Q: What does transition-state theory on rev-vdW-DF2//r2SCAN+rVV10 give for the reaction Mo(PhEt)2 → C16H19Mo* + H* (by C-H scission; Mo(PhEt)2 = bis(ethylbenzene)molybdenum) at a full inhibitor layer of acetylacetone (enol) (bound by Hacac → C5H7O2* + ½ H2; 3.3 per nm²), less one molecule per cell, on clean Mo(110) surface (1.54 nm² slab cell, gas phase at 10 Pa) (remark: not checked against measurements; with estimated vibrations)?
A: The k_B T² d ln k/dT for the reaction from the adsorbed state at 250 °C is 0.61 eV, the log10 k_fwd (k_fwd in s⁻¹, adsorbed reactant) at 250 °C is 6.6, the decadic logarithm of the reverse reaction rate constant, k in s⁻¹, at 250 °C is 1.9 and the log10 of the reaction probability at 250 °C is -5.3.

Q: What does transition-state theory on rev-vdW-DF2//r2SCAN+rVV10 give for the reaction O-H* + PH2(tBu) → O-PH(tBu)* + H2 (PH2(tBu) = (tert-butyl)phosphine) on methylated amorphous SiO2 (a model of SiOCH), with 2.8 Si-CH3 and 1.4 OH per nm² (1.45 nm² cell, gas at 10 Pa) (remark: this method missed its lab check on sticking probabilities; one patch of a glass that a learned potential made; the slab may have a lower form; with estimated vibrations)?
A: The k_B T² d ln k/dT for the reaction from the adsorbed state at 250 °C is 2.65 eV, the log10 k_fwd (k_fwd in s⁻¹, adsorbed reactant) at 250 °C is -14.4, the decadic logarithm of the reverse reaction rate constant, k in s⁻¹, at 250 °C is -9.3 and the log10 of the reaction probability at 250 °C is -26.2.

Q: What does transition-state theory on ωB97M-V//r2SCAN+rVV10 give for the reaction AsH3 → AsH2* + H* (with the H going to the surface's N, opening one of the surface's Si-N bonds) on non-crystalline Si3N4 with 4.3 surface NH2 and 4.3 surface NH per square nanometer (1.16 nm² slab cell, gas phase at 10 Pa) (remark: r2SCAN+rVV10 missed its lab check on sticking probabilities; its edge-sharing tetrahedra may be unusually reactive; one patch of a glass that a learned potential made; the slab has a lower form)?
A: The k_B T² d ln k/dT for the reaction from the adsorbed state at 250 °C is 1.18 eV, the log10 k_fwd (k_fwd in s⁻¹, adsorbed reactant) at 250 °C is 0.9, the decadic logarithm of the reverse reaction rate constant, k in s⁻¹, at 250 °C is 5.6 and the log10 of the one-way (forward) rate per site in s⁻¹ at 250 °C, with no reverse reaction is -6.7.

Task: estimate the transition-state theory on r2SCAN+rVV10 result for the reaction Ru(dmbd)(CO)3 → C9H9O3Ru* + H* (by C-H scission; Ru(dmbd)(CO)3 = tricarbonyl(2,3-dimethylbutadiene)ruthenium) at a full inhibitor layer of acetylacetone (enol) (bound by Hacac → C5H7O2* + ½ H2; 2.5 per nm²) on clean Ru(0001) surface (1.57 nm² slab cell, gas phase at 10 Pa) (remark: not checked against measurements; an unconfirmed saddle; its electronic state is in doubt; with estimated vibrations).
Answer: k_B T² d ln k/dT for the reaction from the adsorbed state at 250 °C 1.72 eV, log10 A (s⁻¹), reaction from the adsorbed state, 250 °C 11.7, log10 k_fwd (k_fwd in s⁻¹, adsorbed reactant) at 250 °C -4.8 and log10 of the reaction probability at 250 °C -16.7

Q: What does transition-state theory on rev-vdW-DF2//r2SCAN+rVV10 give for the reaction O-H* + Si2H6 → O-SiH2(SiH3)* + H2 on amorphous Si2N2O functionalized with NH2 at 1.7/nm², OH at 3.4/nm² and NH at 3.4/nm² (1.18 nm² slab cell, gas phase at 10 Pa) (remark: this method missed its lab check on sticking probabilities; its edge-sharing tetrahedra may be unusually reactive; one patch of a glass that a learned potential made; the slab has a lower form)?
A: The k_B T² d ln k/dT for the reaction from the adsorbed state at 250 °C is 1.26 eV, the log10 k_fwd (k_fwd in s⁻¹, adsorbed reactant) at 250 °C is -0.1, the decadic logarithm of the reverse reaction rate constant, k in s⁻¹, at 250 °C is -5.3 and the log10 of the reaction probability at 250 °C is -12.8.

Q: What does transition-state theory on rev-vdW-DF2//r2SCAN+rVV10 give for the reaction Hf(NMe2)4 → C8H23HfN4* + H* (by C-H scission; Hf(NMe2)4 = tetrakis(dimethylamido)hafnium) at a full inhibitor layer of pivalic acid (bound by tBuCOOH → C5H9O2* + ½ H2; 3.4 per nm²), less one molecule per cell, on clean Cu(111) surface (1.48 nm² slab cell, gas phase at 10 Pa) (remark: not checked against measurements; the inhibitors move aside, over an unknown barrier; with estimated vibrations)?
A: The k_B T² d ln k/dT for the reaction from the adsorbed state at 250 °C is 1.01 eV, the log10 k_fwd (k_fwd in s⁻¹, adsorbed reactant) at 250 °C is 3.3 and the log10 of the reaction probability at 250 °C is -11.2.

Q: What does transition-state theory on optB88-vdW//r2SCAN+rVV10 give for the reaction O-H* + Si(nPr)(OMe)3 → O-Si(nPr)(OMe)2* + MeOH (Si(nPr)(OMe)3 = trimethoxy(propyl)silane) on hydroxylated m-ZrO2(-111) slab carrying 4.5 bridging OH per nm² (1.33 nm² slab cell, gas phase at 10 Pa) (remark: r2SCAN+rVV10 missed its lab check on sticking probabilities; includes a rearrangement of the surface)?
A: The k_B T² d ln k/dT for the reaction from the adsorbed state at 250 °C is 0.42 eV and the log10 k_fwd (k_fwd in s⁻¹, adsorbed reactant) at 250 °C is 9.2.

Q: What does transition-state theory on r2SCAN+rVV10 give for the reaction O-H* + Hf(NMe2)4 → O-Hf(NMe2)3* + HNMe2 (Hf(NMe2)4 = tetrakis(dimethylamido)hafnium) at a full inhibitor layer of 3-hexyne (bound by hexyne + H* → C6H11*; 2.8 per nm²) on Cu2O(100) with 5.6 bridging OH per nm² (a model of copper's native oxide) (1.43 nm² cell, gas at 10 Pa) (remark: not checked against measurements; with estimated vibrations)?
A: The k_B T² d ln k/dT for the reaction from the adsorbed state at 250 °C is 1.71 eV, the log10 A (s⁻¹), reaction from the adsorbed state, 250 °C is 9.9, the log10 k_fwd (k_fwd in s⁻¹, adsorbed reactant) at 250 °C is -6.6, the decadic logarithm of the reverse reaction rate constant, k in s⁻¹, at 250 °C is 11.6 and the log10 of the reaction probability at 250 °C is -21.1.

Q: What does transition-state theory on rev-vdW-DF2//r2SCAN+rVV10 give for the reaction [C4H12NSi]H* + MoO2Cl2 → [C4H12NSi]MoO2Cl* + HCl at a full inhibitor layer of bis(dimethylamino)dimethylsilane (bound by SiMe2(NMe2)2 + 2 H* → SiC4H13N* + C2H7N; 2.0 per nm²) on model native oxide of W: a-WO3, 4.1 OH nm⁻² (1.46 nm² slab cell, gas phase at 10 Pa) (remark: not checked against measurements; from a constrained structure, not a true saddle; one patch of a glass that a learned potential made; other bonds change too; the reference layer relaxed to a lower form; with estimated vibrations)?
A: The k_B T² d ln k/dT for the reaction from the adsorbed state at 400 °C is 0.84 eV, the log10 k_fwd (k_fwd in s⁻¹, adsorbed reactant) at 400 °C is 7.0 and the log10 of the reaction probability at 400 °C is -5.6.

Q: What does transition-state theory on r2SCAN+rVV10 give for the reaction hexyne → C6H9* + H* (by C-H scission, on the surface's metal atoms; hexyne = 3-hexyne) on bare (100) face of TiN (1.16 nm² slab cell, gas phase at 10 Pa) (remark: this method missed its lab check on sticking probabilities)?
A: The k_B T² d ln k/dT for the reaction from the adsorbed state at 250 °C is 1.20 eV, the log10 A (s⁻¹), reaction from the adsorbed state, 250 °C is 13.6, the log10 k_fwd (k_fwd in s⁻¹, adsorbed reactant) at 250 °C is 2.0, the decadic logarithm of the reverse reaction rate constant, k in s⁻¹, at 250 °C is 3.4 and the log10 of the reaction probability at 250 °C is -5.4.

Q: What does transition-state theory on HSE06-D3(BJ)//r2SCAN+rVV10 give for the reaction [C2H3O2]* + Mo(PhEt)2 → [C2H3O2]Mo(PhEt)* + PhEt (Mo(PhEt)2 = bis(ethylbenzene)molybdenum) at a full inhibitor layer of acetic acid (bound by AcOH + OH* → C2H3O2* + H2O; 5.4 per nm²), less one molecule per cell, on amorphous Al2O3 with 7.2 OH per nm² (1.11 nm² cell, gas at 10 Pa) (remark: not checked against measurements; a higher saddle may lie on the way; an unconfirmed saddle; one patch of a glass that a learned potential made; the reference layer relaxed to a lower form; the slab has a lower form; with estimated vibrations)?
A: The k_B T² d ln k/dT for the reaction from the adsorbed state at 250 °C is 1.63 eV, the log10 k_fwd (k_fwd in s⁻¹, adsorbed reactant) at 250 °C is -2.4 and the log10 of the reaction probability at 250 °C is -15.3.

Q: What does transition-state theory on rev-vdW-DF2//r2SCAN+rVV10 give for the reaction Hf(NMe2)4 → C8H23HfN4* + H* (by C-H scission; Hf(NMe2)4 = tetrakis(dimethylamido)hafnium) at a full inhibitor layer of 3-hexyne (bound by hexyne → C6H9* + ½ H2; 3.0 per nm²) on clean Pt(111) surface (1.67 nm² slab cell, gas phase at 10 Pa) (remark: not checked against measurements; with estimated vibrations)?
A: The k_B T² d ln k/dT for the reaction from the adsorbed state at 250 °C is 1.34 eV, the log10 k_fwd (k_fwd in s⁻¹, adsorbed reactant) at 250 °C is -3.7 and the log10 of the reaction probability at 250 °C is -17.6.

Task: estimate the transition-state theory on optB88-vdW//r2SCAN+rVV10 result for the reaction O-H* + HfCp2Cl2 → O-Hf(C5H5)2Cl* + HCl (HfCp2Cl2 = dichlorobis(cyclopentadienyl)hafnium) at a full inhibitor layer of (dimethylamino)trimethylsilane (bound by SiMe3(NMe2) + H* → SiC3H9* + C2H7N; 2.5 per nm²) on OH-terminated amorphous HfO2 (6.7 OH nm⁻²) (1.19 nm² slab cell, gas phase at 10 Pa) (remark: not checked against measurements; one patch of a glass that a learned potential made; with estimated vibrations).
Answer: k_B T² d ln k/dT for the reaction from the adsorbed state at 250 °C 1.79 eV, log10 k_fwd (k_fwd in s⁻¹, adsorbed reactant) at 250 °C -3.8 and log10 of the reaction probability at 250 °C -15.5

Q: What does transition-state theory on rev-vdW-DF2//r2SCAN+rVV10 give for the reaction O-H* + MoOCl4 → O-MoOCl3* + HCl on disordered RuO2 layer on Ru(0001), with 3.8 OH per nm² (a model of ruthenium's native oxide) (1.57 nm² cell, gas at 10 Pa) (remark: this method missed its lab check on sticking probabilities; includes a rearrangement of the surface; its electronic state is in doubt; one patch of a glass that a learned potential made; other bonds change too; with estimated vibrations)?
A: The k_B T² d ln k/dT for the reaction from the adsorbed state at 250 °C is 0.74 eV and the log10 k_fwd (k_fwd in s⁻¹, adsorbed reactant) at 250 °C is 5.9.

Q: What does transition-state theory on optB88-vdW//r2SCAN+rVV10 give for the reaction [C6H13S]* + HfCl4 → Cl* + [C6H13S]HfCl3 at a full inhibitor layer of hexanethiol (bound by HexSH → C6H13S* + ½ H2; 6.1 per nm²) on clean W(110) surface (1.48 nm² slab cell, gas phase at 10 Pa) (remark: not checked against measurements; a higher saddle may lie on the way; an unconfirmed saddle; with estimated vibrations)?
A: The k_B T² d ln k/dT for the reaction from the adsorbed state at 250 °C is 2.74 eV, the log10 k_fwd (k_fwd in s⁻¹, adsorbed reactant) at 250 °C is -14.6 and the log10 of the reaction probability at 250 °C is -29.0.

Q: What does transition-state theory on r2SCAN+rVV10 give for the reaction Hf(NMe2)4 → C8H23HfN4* + H* (by C-H scission; Hf(NMe2)4 = tetrakis(dimethylamido)hafnium) on clean (001) surface of C54-type TiSi2 (1.57 nm² slab cell, gas phase at 10 Pa) (remark: this method missed its lab check on sticking probabilities; the slab has a lower form; with estimated vibrations)?
A: The k_B T² d ln k/dT for the reaction from the adsorbed state at 250 °C is 0.97 eV, the log10 A (s⁻¹), reaction from the adsorbed state, 250 °C is 12.7, the log10 k_fwd (k_fwd in s⁻¹, adsorbed reactant) at 250 °C is 3.3, the decadic logarithm of the reverse reaction rate constant, k in s⁻¹, at 250 °C is 9.7 and the log10 of the reaction probability at 250 °C is 0.0.

Q: What does transition-state theory on ωB97M-V//r2SCAN+rVV10 give for the reaction O-H* + MoOF4 → O-MoOF3* + HF on OH-terminated amorphous TiO2 (4.1 OH nm⁻²) (1.46 nm² slab cell, gas phase at 10 Pa) (remark: r2SCAN+rVV10 missed its lab check on sticking probabilities; one patch of a glass that a learned potential made)?
A: The k_B T² d ln k/dT for the reaction from the adsorbed state at 250 °C is 0.65 eV, the log10 k_fwd (k_fwd in s⁻¹, adsorbed reactant) at 250 °C is 6.4, the decadic logarithm of the reverse reaction rate constant, k in s⁻¹, at 250 °C is 10.9 and the log10 of the reaction probability at 250 °C is 0.0.

Task: estimate the transition-state theory on HSE06-D3(BJ)//r2SCAN+rVV10 result for the reaction O-H* + Ru(EtCp)2 → O-Ru(EtCp)* + EtCpH (Ru(EtCp)2 = bis(ethylcyclopentadienyl)ruthenium) at a full inhibitor layer of trimethoxy(propyl)silane (bound by Si(nPr)(OMe)3 + H* → SiC5H13O2* + CH4O; 1.6 per nm²) on amorphous Ta2O5 with 4.7 OH per nm² (1.27 nm² cell, gas at 10 Pa) (remark: not checked against measurements; an unconfirmed saddle; one patch of a glass that a learned potential made; the slab has a lower form; with estimated vibrations).
Answer: k_B T² d ln k/dT for the reaction from the adsorbed state at 250 °C 1.98 eV, log10 k_fwd (k_fwd in s⁻¹, adsorbed reactant) at 250 °C -6.2 and log10 of the reaction probability at 250 °C -16.1

Task: estimate the transition-state theory on rev-vdW-DF2//r2SCAN+rVV10 result for the reaction OH* + aniline → NHPh* + H2O on OH/H-terminated Si(100)-(2×1) (one of each per dimer, all OH on the same side of the dimer row) (1.18 nm² slab cell, gas phase at 10 Pa) (remark: this method missed its lab check on sticking probabilities; with estimated vibrations).
Answer: k_B T² d ln k/dT for the reaction from the adsorbed state at 250 °C 1.44 eV, log10 k_fwd (k_fwd in s⁻¹, adsorbed reactant) at 250 °C -1.8, decadic logarithm of the reverse reaction rate constant, k in s⁻¹, at 250 °C 2.7 and log10 of the reaction probability at 250 °C -13.3

Q: What does transition-state theory on optB88-vdW//r2SCAN+rVV10 give for the reaction HfCl4 → HfCl3* + Cl* at a full inhibitor layer of (dimethylamino)trimethylsilane (bound by SiMe3(NMe2) → SiC5H14N* + ½ H2; 0.9 per nm²) on bare NiSi(010), in the setting Pnma, whose b is the shortest axis (1.13 nm² cell, gas at 10 Pa) (remark: not checked against measurements; the slab has a lower form; with estimated vibrations)?
A: The k_B T² d ln k/dT for the reaction from the adsorbed state at 250 °C is 0.46 eV, the log10 k_fwd (k_fwd in s⁻¹, adsorbed reactant) at 250 °C is 8.7, the decadic logarithm of the reverse reaction rate constant, k in s⁻¹, at 250 °C is 8.5 and the log10 of the one-way (forward) rate per site in s⁻¹ at 250 °C, with no reverse reaction is 4.1.